Relaxed structures from a DFT study of the reaction NiCp(NO)* + H* → Ni(NO)* + CpH* on Si-terminated NiSi2(111) precovered with 7.8 H per nm²

They can include metastable forms and reference structures, such as a clean host or a free molecule. Learned potentials proposed many of the starting structures, and made any amorphous part.

A slab (H9Ni36Si72), relaxed in rev-vdW-DF2 with the first 54 atoms held:
117
Lattice="11.5344 0 0 -5.7672 9.9891 0 0 0 27.5" pbc="T T F"
Si 0 2.22 6
Si 3.845 2.22 6
Si 7.69 2.22 6
Si -1.922 5.55 6
Si 1.922 5.55 6
Si 5.767 5.55 6
Si -3.845 8.879 6
Si 0 8.879 6
Si 3.845 8.879 6
Ni 1.922 1.11 6.785
Ni 5.767 1.11 6.785
Ni 9.612 1.11 6.785
Ni 0 4.44 6.785
Ni 3.845 4.44 6.785
Ni 7.69 4.44 6.785
Ni -1.922 7.769 6.785
Ni 1.922 7.769 6.785
Ni 5.767 7.769 6.785
Si 0 0 7.57
Si 3.845 0 7.57
Si 7.69 0 7.57
Si -1.922 3.33 7.57
Si 1.922 3.33 7.57
Si 5.767 3.33 7.57
Si -3.845 6.659 7.57
Si 0 6.659 7.57
Si 3.845 6.659 7.57
Si 1.922 1.11 9.139
Si 5.767 1.11 9.139
Si 9.612 1.11 9.139
Si 0 4.44 9.139
Si 3.845 4.44 9.139
Si 7.69 4.44 9.139
Si -1.922 7.769 9.139
Si 1.922 7.769 9.139
Si 5.767 7.769 9.139
Ni 0 0 9.924
Ni 3.845 0 9.924
Ni 7.69 0 9.924
Ni -1.922 3.33 9.924
Ni 1.922 3.33 9.924
Ni 5.767 3.33 9.924
Ni -3.845 6.659 9.924
Ni 0 6.659 9.924
Ni 3.845 6.659 9.924
Si 0 2.22 10.709
Si 3.845 2.22 10.709
Si 7.69 2.22 10.709
Si -1.922 5.55 10.709
Si 1.922 5.55 10.709
Si 5.767 5.55 10.709
Si -3.845 8.879 10.709
Si 0 8.879 10.709
Si 3.845 8.879 10.709
Si -1.898 3.329 12.286
Si 1.957 3.314 12.28
Si 5.801 3.316 12.287
Si -3.814 6.641 12.279
Si 0.034 6.639 12.286
Si 3.865 6.633 12.292
Si -5.739 9.973 12.271
Si -1.892 9.97 12.275
Si 1.958 9.966 12.276
Ni 0.031 2.208 13.016
Ni 3.876 2.193 13.045
Ni 7.724 2.186 13.037
Ni -3.821 8.856 13.043
Ni 0.029 8.858 13.036
Ni 3.892 8.859 13.046
Ni 1.935 5.516 13.106
Ni 5.806 5.548 13.06
Ni -1.887 5.56 13.096
Si 1.952 1.089 13.816
Si 5.8 1.082 13.837
Si 9.652 1.091 13.841
Si 3.885 4.412 13.804
Si 7.723 4.406 13.811
Si 1.956 7.759 13.805
Si 0.015 4.403 13.87
Si -1.889 7.782 13.876
Si 5.801 7.752 13.867
Si 0.052 2.186 15.382
Si 7.736 2.156 15.441
Si -3.828 8.856 15.413
Si 0.076 8.862 15.427
Si 3.905 8.865 15.437
Si 3.913 2.164 15.451
Si -1.888 5.545 15.504
Si 1.968 5.488 15.536
Si 5.816 5.5 15.486
Ni 1.956 1.046 16.091
Ni 5.825 1.049 16.125
Ni 9.699 1.077 16.133
Ni 3.91 4.37 16.058
Ni 7.753 4.379 16.07
Ni 1.989 7.746 16.061
Ni 0.009 4.375 16.173
Ni 5.819 7.735 16.179
Ni -1.881 7.8 16.177
Si 2.011 3.261 16.903
Si 5.821 3.287 16.928
Si -3.797 6.576 16.899
Si 0.082 6.646 16.885
Si 3.876 6.587 16.892
Si 1.986 9.942 16.945
Si 0.064 0.049 16.979
Si 3.89 0.06 17.026
Si 9.601 3.239 17.018
H -0.411 4.036 17.622
H -1.922 8.343 17.629
H 5.822 8.468 17.637
H 2.025 3.325 18.403
H -3.762 6.534 18.399
H 3.816 6.532 18.392
H 0.083 6.607 18.384
H 3.855 0.368 18.499
H 9.312 3.227 18.497
